First-principles data

An N atom (in C12H33HfN4; bonded to 2 C and Hf; one of 2 alike) of reacted Hf(NEtMe)4 (turned into C12H33HfN4 (with H from the slab, on Hf and O)) on (-111)-oriented monoclinic HfO2 with a hydroxylated surface holding 2.3 terminal OH, 2.3 bridged OH and 2.3 H2O per square nanometre (coverage 0.76 per nm²) was studied in r²SCAN ΔSCF on r²SCAN+rVV10 geometries (remark: not checked against measurements; other products may be lower), where its EB(N 1s) − EB(N 1s of N bonded to 2 C and one Hf in gaseous TEMAH) equals -0.44 eV, its N 1s core-level shift in the initial-state approximation, referenced to N bonded to 2 C and one Hf in the free Hf(NEtMe)4 molecule equals 0.40 eV and its screening part of the N 1s CLS (ref. N bonded to 2 C and Hf in TEMAH gas) equals -0.84 eV.
Within HSE06 ΔSCF on r²SCAN geometries, In on Zn's site next to N on Se's site in zinc-blende ZnSe [F-43m] (charge 0, atom: N with 3 Zn at 1.99 Å and 1 In at 2.12 Å, part of the defect) (remark: such values missed their lab check) is found to have a N 1s core-level binding energy shift relative to substitutional N on the Se site in charge state -1 of 0.72 eV.
An N atom (bonded to 2 C and Zr; one of 3 alike) of intact adsorbed Zr(NMe2)4 on fluorine-terminated (101) surface of α-cristobalite SiO2 with 4.9 F atoms/nm² (coverage 0.61 per nm²) was studied in HSE06 ΔSCF on r²SCAN+rVV10 geometries (remark: not checked against measurements; at best metastable, as a reacted form is lower), where its ΔBE(N 1s) relative to N bound to 2 C and Zr in Zr(NMe2)4(g) equals 0.70 eV.
An N atom (in C6H14N; bonded to 2 C, and to Ge of the surface) of the adsorbed product of the step Ge-H* + SiH3(NiPr2) → Ge-NiPr2* + SiH4 on Ge(100)-(2×1), with one H on each dimer atom (coverage 0.78 per nm²) was studied in HSE06 ΔSCF on r²SCAN+rVV10 geometries (remark: not checked against measurements; the product may have lower forms), where its shift in N 1s binding energy from that of N bonded to 2 C and Si in SiH3(NiPr2) vapor equals -1.62 eV.
An N atom (in C2H6N; bonded to 2 C, and to 2 Cu of the surface) of the adsorbed product of the step Ta(NMe2)5 → Ta(NMe2)4* + NMe2* on clean Cu(111) surface (coverage 1.14 per nm²) was studied in PBEsol ΔSCF on r²SCAN+rVV10 geometries (remark: not checked against measurements; the product may have lower forms; the hole is probably overscreened in this small cell), where its core-level N 1s binding-energy shift (relative to N bonded to 2 C and Ta in gaseous Ta(NMe2)5, a mean over 5 such atoms, after adding the adsorbate-free surface's work function) equals -0.08 eV.
Within PBEsol ΔSCF on HSE06 geometries, an N atom (bonded to 4 Ga at 1.91 to 1.99 Å; 2.1 Å from the defect's centre; 1.5 Å into the GaN from the interface at the Ga face (0001) of GaN) at a Ga dangling bond (backed by three N) with added O (charge -1; 0.2 Å into the GaN from the interface at the Ga face (0001) of GaN) in a stack of GaN with SiO2 films on its polar faces (remark: atoms' shifts narrowly missed their lab check; one small model of the interface) is found to have a ΔBE(N 1s) vs. the interior average of defect-free GaN of -0.71 eV, an initial-state N 1s CLS vs. the mean line of the defect-free GaN interior of -0.79 eV and a N 1s core-level shift due to final-state screening, measured from the interior average of the GaN with the defect absent of 0.08 eV.
Within r²SCAN ΔSCF on HSE06 geometries, an N atom (bonded to 1 H at 1.04 Å and 3 Si at 1.79 to 1.90 Å; 5.2 Å from the defect's centre; 1.6 Å into the amorphous Si3N4 from the interface) at an N vacancy (charge +1; 1.2 Å into the amorphous Si3N4 from the interface) in a stack of Si3N4/Si(111) interface (remark: atoms' shifts narrowly missed their lab check; one small model of the interface; atoms move off their sites) is found to have a nitrogen 1s binding energy minus its average over the interior of the amorphous Si3N4 lacking the defect of 2.13 eV.
Within r²SCAN ΔSCF on r²SCAN+rVV10 geometries, an N atom (bonded to 2 C and Si, and to Zn of the surface) of intact adsorbed SiMe3(NMe2) on fluorinated wurtzite ZnO(10-10) with 11.9 F per nm² (coverage 0.75 per nm²) (remark: not checked against measurements; the surface is metastable, as it has a lower form; a bond of the surface opens) is found to have a N 1s CLS (reference: N bonded to 2 C and 1 Si in gaseous TMSDMA) of 2.34 eV, an initial-state term of the nitrogen 1s core-level shift (CLS), taking nitrogen bonded to 2 C and Si in an isolated (CH₃)₃SiN(CH₃)₂ molecule as zero of 3.57 eV and an electronic relaxation component of the N 1s core-electron binding energy (CEBE) shift from N coordinated by 2 C and one Si in gas-phase N,N-dimethyltrimethylsilylamine of -1.23 eV.
Within r²SCAN ΔSCF on r²SCAN+rVV10 geometries, an N atom (in C11H24N3Zr; bonded to H, 2 C and Zr; donating an H bond to O) of reacted ZrCp(NMe2)3 (turned into C11H24N3Zr (with H from the slab, on Ga and O)) on amorphous InGaZnO4 with 6.9 OH per nm² (coverage 0.86 per nm²) (remark: not checked against measurements; one small patch, and a learned potential made the glass; the surface is metastable, as it has a lower form; other products may be lower) is found to have a ΔEB(N 1s) referenced to the mean of 3 N atoms bonded to 2 C and Zr in gas-phase CpZr(NMe2)3 of 1.81 eV, an initial-state part of the N 1s shift (relative to N bonded to 2 C and Zr in gaseous ZrCp(NMe2)3, a mean over 3 such atoms) of 2.30 eV and a final-state (screening) part of the N 1s shift (relative to N bonded to 2 C and Zr in gaseous ZrCp(NMe2)3, a mean over 3 such atoms) of -0.49 eV.
Within RPBE ΔSCF on r²SCAN+rVV10 geometries, an N atom (bonded to 2 C and Si, and to Mo of the surface; one of 2 alike) of intact adsorbed SiH2(NEt2)2 on clean Mo(110) surface (coverage 0.65 per nm²) (remark: not checked against measurements; at best metastable, as a reacted form is lower) is found to have a core-level N 1s binding-energy shift (relative to N bonded to 2 C and Si in gaseous SiH2(NEt2)2, after adding the adsorbate-free surface's work function) of -0.24 eV.
An N atom (in C9H17N2Zr; bonded to 2 C and Zr; one of 2 alike) of the adsorbed product of the step Si-H* + ZrCp(NMe2)3 → Si-Zr(C5H5)(NMe2)2* + HNMe2 on Si(100)-(2×1), with one H on each dimer atom (coverage 0.85 per nm²) was studied in HSE06 ΔSCF on r²SCAN+rVV10 geometries (remark: not checked against measurements; the product may have lower forms), where its ΔEB(N 1s) referenced to the mean of 3 N atoms bonded to 2 C and Zr in gas-phase CpZr(NMe2)3 equals -0.07 eV.
An N atom (in C8H23HfN4; bonded to 2 C and Hf; N-C 1.45 to 1.46 Å, N-Hf 2.07 Å; one of 2 alike) of reacted Hf(NMe2)4 (split into C8H23HfN4 (on C) and H (on C)) on clean diamond(100) in the symmetric-dimer (2×1) structure (coverage 0.99 per nm²) was studied in PBEsol ΔSCF on r²SCAN+rVV10 geometries (remark: not checked against measurements; other products may be lower), where its ΔEB(N 1s) vs. N bonded to 2 C and 1 Hf in Hf(NMe2)4(g) equals -0.24 eV.